Computed values

alpha-Al2O3 (R-3c, #167), C_Al-Si_Al pair, charge +1, spin 1/2, about C3 symmetry, nucleus: Al with 6 O at 1.82 to 2.17 Å, 3.0 Å from the atom with the most spin, mean of 3 alike / DD-PBE0 on HSE06 geometries / ²⁷Al quadrupolar coupling constant: 5.13 MHz / ∫(ρ↑ − ρ↓) dV over the atom's Voronoi cell: 0.003 electrons
wurtzite AlN (P63mc), Ca on Al's site next to interstitial H, charge -1, spin 1/2, about Cs symmetry, nucleus: Al with 4 N at 1.85 to 1.94 Å and 1 H at 2.00 Å, 2.0 Å from the atom with the most spin, mean of 2 alike / DD-PBE0 on HSE06 geometries (remark: this charge is never the stable one) / ²⁷Al quadrupolar coupling constant: 2.34 MHz / ∫(ρ↑ − ρ↓) dV over the atom's Voronoi cell: 0.002 electrons